First-principles data

Na₂PtIr₂S₆ in No. 12
functional: r2SCAN
Pt 5d orbital occupancy per atom: 8.3
occupied Pt 5d band center relative to the valence band maximum: -4.12 eV
Ir 5d orbital occupancy per atom: 7.6
occupied Ir 5d band center relative to the valence band maximum: -2.56 eV
S 3p orbital occupancy per atom: 4.6
occupied S 3p band center relative to the valence band maximum: -3.72 eV

RhPt6Ag in P4/mmm
functional: r2SCAN
worst-axis ρ0λ: 9.18 ×10⁻¹⁶ Ω m²
spin polarization of the current: 17 %

Zr6VRh5 in Immm
functional: r2SCAN
mean atoms-in-molecules (AIM) basin volume for Zr: 14.1 Å³
mean atoms-in-molecules (AIM) basin volume for V: 15.3 Å³
mean atoms-in-molecules (AIM) basin volume for Rh: 22.9 Å³

Pd₃Au₂Zn in No. 65
functional: r2SCAN
unscreened Drude plasma energy: 5.59 eV
smallest principal value of unscreened ħω_p: 5.37 eV
quasi-static Q_LSPR (−ε1/ε2) at 633 nm: 0.51
solar absorptance at zero transmittance: 36 %
fraction of daylight transmitted by a 10-nm-thick film: 28 %
hyperbolic window width: 0.00 eV

LiLaMg₁₁ in No. 12
functional: r2SCAN
mean atoms-in-molecules (AIM) basin volume for Li: 4.0 Å³
mean atoms-in-molecules (AIM) basin volume for La: 30.6 Å³
mean atoms-in-molecules (AIM) basin volume for Mg: 20.2 Å³

CrPt₆Zn in No. 123
functional: r2SCAN
worst-axis ρ0λ: 14.6 ×10⁻¹⁶ Ω m²

Na2DyTmTe4 in P2/m
functional: r²SCAN+rVV10
dNN(Tm–Te): 3.05 angstrom
dNN(Dy–Te): 3.07 angstrom
dNN(Na–Te): 3.19 angstrom

Rb5PdO2I in P4/mmm
functional: r²SCAN+rVV10 shifted to the HSE06 gap
calculated energy difference ΔE (absorption onset minus band gap): 0.24 eV
absorption threshold for vertical transitions at α = 10 μm⁻¹: 2.65 eV
direct absorption coefficient at 589 nm: 0.30 per μm
maximum theoretical PV efficiency for a 0.5-micrometer-thick absorber (direct absorption only): 16.7 %